First-principles data

Tm5Sb3 (Pnma), 121Sb Mössbauer spectrum by r²SCAN+rVV10 → average isomer shift relative to InSb 1.87 mm/s
NaSb₅O₈ (P-1, No. 2), 121Sb Mössbauer spectrum by r²SCAN → average isomer shift relative to InSb -2.76 mm/s
AuRuSb₆ (C2/m, No. 12), 121Sb Mössbauer spectrum by r²SCAN+rVV10 → average isomer shift relative to InSb -1.06 mm/s
Cu₃V₂Sb₄ (P6₃/mmc, No. 194), 121Sb Mössbauer spectrum by r²SCAN → average isomer shift relative to InSb 0.21 mm/s
La6Sb5S (C2/m), 121Sb Mössbauer spectrum by r²SCAN+rVV10 → average isomer shift relative to InSb 1.08 mm/s
PdRh₃Ca₂Sb₄ (P-4m2, No. 115), 121Sb Mössbauer spectrum by r²SCAN → average isomer shift relative to InSb 1.60 mm/s
BiIr₄La₂Sb₃ (P-4m2, No. 115), 121Sb Mössbauer spectrum by r²SCAN → average isomer shift relative to InSb 2.20 mm/s
SnPd₁₂Sb₃ (P4/mmm, No. 123), 121Sb Mössbauer spectrum by r²SCAN → average isomer shift relative to InSb 0.54 mm/s
Sb₃Br₂F₁₆ (C2/c, No. 15), 121Sb Mössbauer spectrum by r²SCAN+rVV10 → average isomer shift relative to InSb 9.45 mm/s
Sr₃Ba₂Sb₄ (P2₁/c, No. 14), 121Sb Mössbauer spectrum by r²SCAN+rVV10 → average isomer shift relative to InSb 1.01 mm/s
RuCoSb₆ (C2/m, No. 12), 121Sb Mössbauer spectrum by r²SCAN → average isomer shift relative to InSb -0.68 mm/s
La₄Sb₂AsS (P2/m, No. 10), 121Sb Mössbauer spectrum by r²SCAN+rVV10 → average isomer shift relative to InSb 1.10 mm/s
PdCeSb₂ (P4/nmm, No. 129), 121Sb Mössbauer spectrum by r²SCAN → average isomer shift relative to InSb -0.13 mm/s
Ca2MgNi4Sb3 (P-4m2), 121Sb Mössbauer spectrum by r²SCAN → average isomer shift relative to InSb 2.18 mm/s
Zr3TiSb2P2 (P3m1), 121Sb Mössbauer spectrum by r²SCAN → average isomer shift relative to InSb 1.18 mm/s
SiSb (C2/m), 121Sb Mössbauer spectrum by r²SCAN+rVV10 → average isomer shift relative to InSb -1.40 mm/s
LaSb3S6 (P21/m), 121Sb Mössbauer spectrum by r²SCAN+rVV10 → average isomer shift relative to InSb -6.00 mm/s
Au₄AgSr₂Sb₃ (P-4m2, No. 115), 121Sb Mössbauer spectrum by r²SCAN+rVV10 → average isomer shift relative to InSb 0.50 mm/s
FeSbO₂Cl (P1, No. 1), 121Sb Mössbauer spectrum by r²SCAN+rVV10 → average isomer shift relative to InSb -4.55 mm/s
MgBaSb₂ (I4/mmm, No. 139), 121Sb Mössbauer spectrum by r²SCAN+rVV10 → average isomer shift relative to InSb -0.15 mm/s
TaSb3O8 (P1), 121Sb Mössbauer spectrum by r²SCAN → average isomer shift relative to InSb -1.08 mm/s
WSb₃P₆O₂₄ (R3, No. 146), 121Sb Mössbauer spectrum by r²SCAN → average isomer shift relative to InSb -1.80 mm/s
YScZr2Sb2 (I4mm), 121Sb Mössbauer spectrum by r²SCAN → average isomer shift relative to InSb 2.09 mm/s
AgPd₄La₂Sb₃ (P-4m2, No. 115), 121Sb Mössbauer spectrum by r²SCAN → average isomer shift relative to InSb 1.76 mm/s